At the HSE06+D3 level, tetragonal Al2SiSe (I-42d) shows a calculated direct band gap of 1.90 eV, a calculated fundamental gap including spin–orbit effects of 1.70 eV, a density of 2.96 g/cm³ and an energy relative to the most stable decomposition products of 102 meV/atom.

According to DFT-HSE06, tetragonal GaZn2AgS4 (I-42m) has a BTE-calculated a-axis lattice thermal conductivity κL at room temperature at the HSE06 level of 5.93 W/(m K), a κ_lat along the b axis at room temperature from the phonon Boltzmann equation in HSE06 of 5.93 W/(m K), a HSE06 lattice thermal conductivity κ_lat in the c direction at room temperature from the phonon Boltzmann equation of 5.45 W/(m K), a HSE06 BTE mean free path Λ50 at 50% thermal conductivity accumulation at room temperature of 136.4 nm, a mean lattice contribution to the thermal conductivity at room temperature with all elements monoisotopic (Boltzmann equation, HSE06) of 5.84 W/(m K) and a four-phonon scattering fraction for heat-carrying phonons at room temperature (BTE, HSE06) of 21.8 %.